compound & symmetry & method & average volume per atom [Å^3/atom] \\
\hline
In7P2As3Sb2 & R3m & PET-MAD-S 1.6 (machine-learned potential) & 29.4 \\
Ti$_2$Ru$_2$NiCuAl$_2$ & P$\bar{4}$m2 & DFT-HSE06 & 13.4 \\